First-principles data

compound  space group  system  theory  remark  result
ZrCp(NMe2)3 adsorbed on amorphous InGaZnO4 with 6.9 OH per nm²  -  coverage 0.86 per nm², reacted: ZrC11H24N3 (with H from the surface, on Ga and O)  ωB97M-V//r2SCAN+rVV10  not checked against measurements; one small patch, and a learned potential made the glass; the surface is metastable, as it has a lower form; other products may be lower  energy of reactive adsorption from the gas phase, negative for exothermic adsorption -2.56 eV
reaction Ru(PhEt)(chd)* → Ru(PhEt)* + chd* on Ru(0001) precovered with 5.0 O per nm²  -  1.59 nm² cell, PhEt: ethylbenzene, chd: 1,3-cyclohexadiene  optB88-vdW//rev-vdW-DF2  the same calculation in rev-vdW-DF2 missed its lab check on clean surfaces' barriers; the clean surface's value is doubtful; DFT didn't follow the whole path; it binds differently on the clean surface  coverage-induced shift of the transition-state energy from its clean-surface value, both relative to the gas phase 2.17 eV
Σ11 (441)/(-2-25)[1-10] asymmetric tilt grain boundary in CsCl-type NiAl  -  -  PBEsol + Landauer transport  the same calculation in r2SCAN missed its lab check on pure metals' clean boundaries  specific resistance (resistance × area) 0.705 fΩ m²; 1 − T̄ for electrons incident from the (441) grain (T̄ = mean transmission probability) 42.6 %; 1 − T̄ for electrons incident from the (-2-25) grain (T̄ = mean transmission probability) 42.0 %; Landauer conductance per unit area 0.6001 ×10¹⁵ S/m²
H-covered Si<sub>0.5</sub>Ge<sub>0.5</sub>(100) surface (2×1, 1 H on each dimer atom)  -  etch step (*Ge)2(*GeH)SiH + HF(g) → (*Ge)(*GeH)SiHF + *GeH (HF breaking the Si-Ge back bond), Si center, neighbors before reaction H (1.49 Å), Ge (2.38 Å), Ge (2.39 Å) and Ge (2.45 Å), scission of the 2.39 Å bond, 1.22 nm² cell  transition-state theory on r2SCAN+rVV10  this method missed its lab check on barriers; one random arrangement of the alloy  log10 of the rate of passage through the TS in s⁻¹ per free site from the gas-phase reactant at 1 Torr and 25 °C -18.4; log10 of the rate of passage through the TS in s⁻¹ per free site from the gas-phase reactant at 1 Torr and 250 °C -9.1; log10 of the rate of passage through the TS in s⁻¹ per free site from the gas-phase reactant at 1 Torr and 600 °C -4.1; log10 of the forward rate constant (s⁻¹) at 25 °C, starting from the adsorbed reactant -13.3; log10 of the forward rate constant (s⁻¹) at 250 °C, starting from the adsorbed reactant -2.5
Si–Si bond oxidation in Si(OH)<sub>2</sub>F-SiH<sub>3</sub> (Si cluster model) by aqueous HO<sub>2</sub>⁻  -  3 additional explicit water molecules, 1 M etchant, stepwise oxidation  PBE0-D3(BJ)/SMD//B3LYP-D4  this method missed its lab check  Gibbs free energy barrier at 25 °C (largest rise from the reactants or any preceding minimum) 32.3 kJ/mol; log10(k<sub>Eyring</sub>/s⁻¹) per bond at 25 °C with 1 mol/L etchant 7.1
BN  F-43m, #216  carbon on the boron site (C<sub>B</sub>), Δμ<sub>i</sub> = 0 for all elements, relative to the elemental phases  rev-vdW-DF2 with HSE06 band edges  not checked against measurements  defect formation enthalpy with the Fermi energy at midgap 4.38 eV; lowest-formation-energy charge state at midgap 1 e
gas-phase ligand-exchange reaction TaF<sub>5</sub> + SiH(CH<sub>3</sub>)<sub>3</sub> → TaHF<sub>4</sub> + SiF(CH<sub>3</sub>)<sub>3</sub>  -  -  transition-state theory with Eckart tunneling on r2SCAN-D4//ωB97X-D3(BJ)  not checked against measurements  log₁₀ of the second-order rate constant (cm³ molecule⁻¹ s⁻¹) in the infinite-pressure limit at 100 °C -21.3; log₁₀ of the second-order rate constant (cm³ molecule⁻¹ s⁻¹) in the infinite-pressure limit at 200 °C -19.9; log₁₀ of the second-order rate constant (cm³ molecule⁻¹ s⁻¹) in the infinite-pressure limit at 300 °C -18.9; log₁₀ of the second-order rate constant (cm³ molecule⁻¹ s⁻¹) in the infinite-pressure limit at 400 °C -18.2
W-site Mo in free-standing 2H-WSe<sub>2</sub> single layer  -  -  rev-vdW-DF2  -  q at E<sub>F</sub> = E<sub>VBM</sub> + E<sub>g</sub>/2 0.00 e
RhAl  Pm-3m, #221  interstitial rhodium (Rh<sub>i</sub>)  PBEsol + dilute-defect thermodynamics  not checked against measurements; a host atom left its site as it relaxed; may not be converged with the cell's size  effective defect formation energy in the stoichiometric compound at low temperature 7.49 eV
clean monoclinic HfO<sub>2</sub>(001)  -  ordered monolayer of the amine C12H27N (R-NH2 → RNH2*, R = dodecyl)  rev-vdW-DF2  not checked against measurements; a small difference, which magnifies errors; at one density or more, includes a rearrangement of the surface  incremental reaction energy per added molecule (2.53 → 3.79 nm⁻², negative if exothermic) -2.3 eV
SiH(NH<sub>2</sub>)<sub>2</sub>⁺ + NH<sub>2</sub> + 2e⁻ channel in electron ionization of gas-phase SiH(NH<sub>2</sub>)<sub>3</sub>  -  -  B2GP-PLYP-D3(BJ)//ωB97X-D3(BJ)  not checked against measurements  reaction threshold energy from thermochemistry at 0 K 10.48 eV
antiferrodistortive SrTiO<sub>3</sub>  -  hydrogen interstitial (H<sub>i</sub>), q = +1  r²SCAN  -  QTAIM charge of a single O atom 1.0 Å away from the defect centre -1.36 e; QTAIM charge of a single O atom 2.0 Å away from the defect centre -1.31 e; QTAIM charge of a single O atom 2.1 Å away from the defect centre -1.31 e; QTAIM charge of a single Ti atom 2.2 Å away from the defect centre 2.27 e; QTAIM charge of a single Ti atom 2.3 Å away from the defect centre 2.27 e; mean Bader charge per atom for 2 Sr atoms lying 2.4 Å from the defect center 1.62 e
amorphous Ga-Zn-O with Ga:Zn = 1:1  -  O atom (neighbours Ga at 1.84 Å (which has 4 O), Ga at 1.87 Å (4 O), Zn at 1.98 Å (3 O); 3.26 Å from the defect) at an O vacancy (charge +1; the missing O was bonded to 1 Ga and 2 Zn; nearest metals Zn at 1.6 Å, Zn at 2.0 Å, Ga at 2.8 Å, Ga at 3.2 Å and Ga at 3.4 Å)  HSE06 on r2SCAN geometries  a learned potential made the glass; this form is never the stable one in HSE06  local s spin magnetization inside the PAW sphere 0.005 electrons; atomic p spin population (PAW sphere) 0.036 electrons
clean, 2×1-reconstructed (001) face of silicon  -  gain peak (mostly the antisymmetric stretch of H bonded to Ge and Si) in the infrared difference spectrum (after less before, reacting groups only, field normal to the surface, 20 cm-1 line width) of the step Ge2H6(g) → Ge2H5* + H* (at neighbouring atoms of two dimers in one row (bare Si and bare Si)), 2.4 nm² surface cell  r2SCAN+rVV10  the product may have lower forms  harmonic frequency ω 1583 cm⁻¹
In-Ga-Zn oxide (amorphous, 3:1:1 metal atomic ratio)  -  In atom (bonded to 5 O; 2.69 Å from the defect) at an O vacancy holding two H (charge 0; as two H on metals; the missing O was bonded to 3 In and 1 Ga; nearest metals Ga at 1.8 Å, In at 2.3 Å, In at 2.7 Å, In at 2.7 Å and In at 3.4 Å)  LAK on r2SCAN geometries  such values missed their lab check, which had only other elements; a learned potential made the glass; the sign means little, as η is near 1  C_Q (e²qQ/h) of ¹¹⁵In -372 MHz
hydrogenated amorphous silicon carbide (a-SiC:H, 42 at.% H, Si<sub>40</sub>C<sub>44</sub>H<sub>60</sub> cell)  -  reaction Si-C + HF → Si-F + H-C of one molecule with one Si-C bond, at a representative 1.89 Å Si–C bond, with the attacked Si coordinated by 4 C, and the leaving C by 2 H and 2 Si at 105°, 107° and 115° to that bond  PBE0-D3(BJ) on r2SCAN+rVV10 geometries  not checked against measurements; the glass is a bond-switching model  energy of the pre-reaction complex relative to the gas-phase molecule and the bare glass -0.22 eV
GeAsSe  Pnna  interstitial Fe, with the pure elements as reservoirs  r2SCAN+rVV10 with HSE06 band edges  a lower state may be missing; not checked against measurements  defect formation enthalpy with the Fermi energy at midgap 1.29 eV; lowest-formation-energy charge state at midgap 1 e
bare α-quartz SiO2(0001), closed by siloxane bridges  -  etch step (*O)4Si + HF(g) + HF(g) → (*O)3SiF + *OH + HF(g) (HF breaking the Si-O back bond, with a second HF as the proton's relay), 1.44 nm² cell  r2SCAN+rVV10  not checked against measurements  energy change on co-adsorbing the two unreacted molecules (negative means bound) -0.71 eV; ΔE (separated reactants → separated products) -1.10 eV; ΔE (separated reactants → adsorbed products) -0.95 eV
(2×1)-O/Mo(110) with 1/2 ML of O at 3-fold sites  -  Mo(CO)6 adsorbed, surface cell area 1.12 nm²  transition-state theory on optB88-vdW//r2SCAN+rVV10  not checked against measurements  log10[k<sub>des</sub>,mol (s⁻¹)] at 150 °C 12.7
N–I pair (neutral atoms, isolated)  -  state: lowest found, energy reference: free atoms  scalar-relativistic PBE0  not checked against measurements  E<sub>int</sub> at R = 1.1 Å 42.03 eV; E<sub>int</sub> at R = 1.2 Å 24.50 eV; E<sub>int</sub> at R = 1.3 Å 13.45 eV; E<sub>int</sub> at R = 1.4 Å 6.641 eV; E<sub>int</sub> at R = 1.5 Å 2.538 eV; E<sub>int</sub> at R = 1.6 Å 0.139 eV
Zr3Al  Pm-3m  Zr on Al's site paired with interstitial Al, lowest such form found  PBEsol + dilute-defect thermodynamics  not checked against measurements  E<sub>f</sub>^eff (300 °C, stoichiometric) 4.35 eV; Arrhenius formation energy at 300 °C in Al-rich material (0.2 at.% excess Al) 4.57 eV; Arrhenius formation energy at 300 °C in Zr-rich material (0.2 at.% excess Zr) 4.13 eV
MeOH adsorbed on hydroxylated α-Al2O3(0001), with 15.3 bridging OH per nm²  -  coverage 0.73 per nm², intact  r2SCAN+rVV10  -  net QTAIM charge of the adsorbate -0.03 e; adsorption-induced vacuum level shift 0.16 eV
SiMe3(NHSiMe3) adsorbed on bare RuAl(110)  -  molecularly adsorbed at 1.00 per nm²  vdW-DF2  the same calculation in r2SCAN+rVV10 missed its lab check; at best metastable, as a reacted form is lower in r2SCAN+rVV10  adsorption energy (negative if bound) -0.76 eV
amorphous In-Zn-O with In:Zn = 1:2  -  metal with the most spin at an O vacancy holding one H (charge 0; with one electron trapped on metals)  r²SCAN  not checked against measurements; a learned potential made the glass; this method's Ga and In couplings were 30 to 70% too small in two measured radicals; the isotropic part lacks core polarization; such forms are almost never the stable ones; some sites may ionize in a larger cell  isotropic ¹¹⁵In hyperfine coupling (mean over 4 sites where that is In) 2799 MHz; isotropic ¹¹⁵In HFCC (minimum over 4 sites with In as that atom) 1756 MHz; A<sub>iso</sub>(¹¹⁵In) (max. of 4 sites where that metal is In) 5342 MHz; scatter (1σ) of the isotropic ¹¹⁵In hyperfine coupling (over 4 sites where that is In) 1714 MHz